DFT results

Compound; Space group; Case; Theory; Result; experiment
15R-SiC; -; nitrogen incorporated on the carbon sublattice (N_C) (site 4 of 5), dopant: N, 5%; DFT (PBEsol); "lattice constant a 3.076 Å; lattice constant c 37.70 Å; mean distance from the doped site to its 4 nearest neighbours 1.915 Å; change in volume per atom -0.504 %"; -
WNbZr2C4; P-1; -; DFT (PBEsol); "lattice constant a 3.187 Å; lattice constant b 5.518 Å; lattice constant c 5.556 Å; density 9.134 g/cm³; mean distance to the nearest neighbour 2.228 Å; mean distance from Nb to its 6 nearest neighbours 2.229 Å"; -
cubic NbC; -; -; DFT (PBEsol); "lattice constant a 4.448 Å; density 7.919 g/cm³; mean distance to the nearest neighbour 2.224 Å; mean distance from Nb to its 6 nearest neighbours 2.224 Å"; a = 4.461 Å (γ, fcc (rock-salt)), density = 7.8 g/cm³ (face-centred cubic)
ordered AlAs0.5Sb0.5; R3m; -; DFT (PBEsol); "lattice constant a 4.188 Å; lattice constant c 20.57 Å; density 3.996 g/cm³; mean distance to the nearest neighbour 2.518 Å; mean distance from As to its 4 nearest neighbours 2.512 Å"; -
MoTi2Si6; C222; -; r2SCAN meta-GGA; "lattice constant a 4.684 Å; lattice constant b 8.121 Å; lattice constant c 6.485 Å; density 4.850 g/cm³; mean distance to the nearest neighbour 2.536 Å; shortest distance between two atoms 2.524 Å"; -
Mg3ZnN; R-3m; -; DFT (PBE); "lattice constant a 6.062 Å; lattice constant c 7.426 Å"; -
α-cristobalite SiO2; P41212; -; DFT (PBEsol); "lattice constant a 5.017 Å; lattice constant c 6.981 Å; density 2.271 g/cm³; mean distance to the nearest neighbour 1.630 Å; shortest distance between two atoms 1.630 Å"; a = 4.97, c = 6.93 Å (low cristobalite), density = 2.3 g/cm³ (cristobalite, listed as specific gravity)
MnZrSr2O6; P4/mmm; -; DFT-LDA; "lattice constant a 3.975 Å; lattice constant c 7.762 Å; density 5.650 g/cm³; mean distance to the nearest neighbour 2.071 Å; mean distance from Zr to its 6 nearest neighbours 2.016 Å"; -
Al; I4/mmm; -; r2SCAN meta-GGA; "lattice constant a 2.824 Å; lattice constant c 3.990 Å"; -
L11 PdPt; -; -; DFT (PBEsol); "lattice constant a 2.746 Å; lattice constant c 13.54 Å"; -
ordered Zr0.5Ti0.5SSe; P-3m1; bismuth incorporated on the selenium sublattice (Bi_Se), 1 of 8 replaced; PBE+D3(BJ); "lattice constant a 3.507 Å; lattice constant c 11.81 Å; mean distance from the doped site to its 3 nearest neighbours 3.079 Å; change in volume per atom 0.174 %"; -
Sn3TiO8; C222; -; DFT (PBE); "lattice constant a 5.610 Å; lattice constant b 10.37 Å; lattice constant c 5.614 Å"; -